When Ba1 Pb1 Se2 (P2$_{1}$/c, No. 14) is calculated with HSEsol, the computed band gap is 1.8 eV.
We ran hybrid DFT (HSE06) on Ag1 Cu1 N2 Se2 Th2 (Pccm, No. 49) and found that its computed band gap is 1.9 eV.
When Ga13 In14 P27 Sn2 (Pm, No. 6) is calculated with r2SCANh, the computed band gap is 0.6 eV.
We ran HSE06 with spin-orbit coupling on Ag2HgSnSe3S (Cm) and found that its computed band gap is 0.5 eV.
When Li4ZnGe2Te3S4 (C2) is calculated with hybrid DFT (HSE06), the computed band gap is 2.7 eV.
We ran hybrid DFT (HSE06) on Ba3WO6 (Fm-3m) and found that its computed band gap is 4.1 eV.
When Ca$_{8}$(OH)$_{14}$Te·H$_{2}$O (P1, No. 1) is calculated with r2SCAN+rVV10, the computed band gap is 3.3 eV.
When InGa3As3P (Pmn21) is calculated with hybrid DFT (HSE06), the computed band gap is 1.4 eV.
As measured, N4 Si3 (amorphous) has a band gap of 5.0 eV (approximate value). When N4 Si3 (R$\bar{3}$, No. 148) is calculated with hybrid DFT (HSE06), the computed band gap is 4.7 eV.
We ran DD-r2SCANH on Si6C6H7 (Cm) and found that its computed band gap is 4.2 eV.
We ran hybrid DFT (HSE06) on Co1 P1 (Pnma, No. 62) and found that its computed band gap is 0.0 eV.
We ran hybrid DFT (HSE06) on rhombohedral HgTiO$_{3}$ (R3c, No. 161) and found that its computed band gap is 2.8 eV.
Measurements on C1 Si1 (α (wurtzite), P63mc) find a band gap of 3.3 eV (indirect). We ran hybrid DFT (HSE06) on C1 Si1 (P3, No. 143) and found that its computed band gap is 3.3 eV.
When Al1 Cu1 F6 (R$\bar{3}$, No. 148) is calculated with hybrid DFT (HSE06), the computed band gap is 3.9 eV.
We ran hybrid DFT (HSE06) on Bi8 Gd1 Ge7 Sb1 Te19 (Cm, No. 8) and found that its computed band gap is 1.1 eV.
When W2MoSn (P4/nmm) is calculated with DFT (r2SCAN), the computed band gap is 0.0 eV.